{"formula": "Ce1 H1 Te1", "sg": "P6₃/mmc", "xc": "r2SCAN shifted to the HSE06 gap", "refractive index at 589 nm (across c)": 2.79, "refractive index at 589 nm (along c)": 2.84}
{"formula": "Ba2 In1 O5 Tl1", "sg": "Ima2", "xc": "r2SCAN shifted to the HSE06 gap", "refractive index at 589 nm (along a)": 2.51, "refractive index at 589 nm (along b)": 2.24, "refractive index at 589 nm (along c)": 2.22}